First-principles data

Crystal; Case; Method; Density of states within about 0.2 eV of the Fermi level [states/eV per atom]; Spin polarisation near the Fermi level [%]; Largest spin moment on one atom [μB]
FeIr4Zn; (110) film, about 8 Å thick, with Co for the outermost Fe; DFT-PBEsol; 1.213; -3.32; 2.234